half-Heusler ThPtSn, Th-site Hf (Hf(Th)), on 1 of 8 sublattice sites; r2SCAN+D3(BJ)-ATM; theoretical widest band gap in the vicinity of the Fermi level: 0.797 eV; theoretical gap between the highest occupied and lowest unoccupied levels: 0.797 eV